Calculations on the triply charged cation [Ga(C6H5N3)2(H2O)4]³⁺ in water (octahedral, singlet, ligand bound by 2 ring N, protonated at ring N ×2; ligand, in any protonation state: benzotriazole) with B3LYP-D4/C-PCM with no outer waters yield a r(Ga–N_ring) of 2.023 angstrom, a shortest Ga–Ow bond distance of 2.023 angstrom and a maximum Ga–O(water) bond length of 2.030 angstrom.